SrIn2SnO6 (strontium indium tin oxide) (R3), strontium-site barium (BaSr), 1 in 4 | hybrid DFT (HSE06) | computed largest E_g near the Fermi energy: 2.839 eV | computed highest occupied to lowest unoccupied eigenvalue gap: 2.839 eV
Ge3Si2C (P3m1), neutral vacancy on the carbon sublattice (VC), 24-atom cell | GFN1-xTB (tight binding) | density of states N(E) averaged over approximately E_F ± 0.4 eV: 0.231 states/eV per atom
Be2Zn3SSe4(010) slab (Cm), 5.7 Å film | DFT (r2SCAN) | surface energy per unit area: 0.47 J/m²
intermetallic CaPdBi(100) slab (Pnma), 11.1 Å film | DFT (r2SCAN) (remark: doubtful: the cells may differ in a second way, such as a distortion that only some of them made, so their differences needn't come from the stated change) | work function: 3.90 eV
MgHfIr2 (P4/mmm), Cd substituting for Mg, 1 in 8 | DFT-PBEsol | ΔE_sub: 0.98 eV
intermetallic YRh2Bi2 (Pmmn) | DFT (r2SCAN) | length of lattice vector a: 4.622 Å | lattice constant b: 4.808 Å | c-axis length: 10.10 Å | density ρ: 10.54 g cm⁻³ | average nearest-neighbour interatomic distance: 2.863 Å | min. internuclear distance: 2.851 Å
intermetallic Mg12AuIn3 (P4/mmm), indium-site thallium (TlIn) (site 1 of 2), 1 in 6 | hybrid DFT (HSE06) | ΔE_sub: 0.17 eV
intermetallic PdAgZnIn(110) slab (F-43m), 4.5 Å film | PET-OMat-S (machine-learned potential) | surface energy per unit area: 0.64 J/m²
KTlAu2Te2 (P-3m1) | DFT-PBEsol (remark: without LO-TO splitting) | highest optical phonon frequency at Γ: 129 1/cm
intermetallic Ag3In (P6_3/mmc) | DFT (LDA) | density of states N(E) averaged over approximately E_F ± 0.2 eV: 0.305 states/eV per atom
Hg2Zn3Se4Te(010) slab (Imm2), 6.3 Å film | hybrid DFT (HSE06) | E_vac − E_CBM: 3.94 eV
ScRh3B4 (P63/m), neutral B vacancy (8-fold site), 32-atom cell, from the pure elements | DFT-PBEsol | energy of formation: 1.82 eV
intermetallic Co4AgAl5 (P4/mmm) | DFT-PBEsol | density of states N(E) averaged over approximately E_F ± 0.4 eV: 0.475 states/eV per atom
SnSi4CGe4 (P1) | GFN1-xTB (tight binding) | volume per atom: 20.6 Å³/atom
intermetallic PuIn (P4/mmm) | BLYP (remark: doubtful: it includes the strain energy of another functional's geometry) | formation energy per atom: -0.18 eV atom⁻¹
GdCo2B2 (gadolinium cobalt boride) (I4/mmm) | HISS | computed energy band gap: 0.00 eV
Al4PAs2Sb (I-4) | SCAN | m_e*: 0.28 m_e
Hf2PtS3Se3, P substituting for Se (site 1 of 3) in a sheet, 1 in 9 | DFT (LDA) (remark: doubtful) | work function: 6.02 eV
MgVI4, neutral I vacancy (next to 2 Mg and 1 V) in a sheet, 36-atom cell | DFT (r2SCAN) | ionization potential (IP): 4.09 eV
Na3AuO2 (sodium gold oxide) (P4_2/mnm), (100) slab, 9.7 Å film | SOGGA | ionization potential (IP): 3.40 eV
InCu3O2 (Cmce) | DFT-PBEsol | G_Hill: 6.46 GPa | VRH Young's modulus: 18.68 GPa | ν_VRH: 0.446 | polycrystalline longitudinal elastic wave velocity v_l: 3.315 km s⁻¹ | polycrystalline shear wave velocity: 1.036 km s⁻¹ | Debye temperature Θ_D from the average sound velocity: 140.8 K
MgO (magnesium monoxide) (P6_3mc), (11-20) slab, 6.5 Å film | hybrid DFT (HSE06) | computed energy band gap: 4.49 eV; vs observed: bulk MgO (magnesia, Fm-3m): band gap = 7.8 eV
AgSbS2 (silver antimony disulfide) (P2/c), (001) slab, 10.8 Å film | MS1 | ionization potential (IP): 5.46 eV
intermetallic TaPt2(001) slab (I4/mmm), 12.6 Å film | DFT-PBEsol | work function: 5.46 eV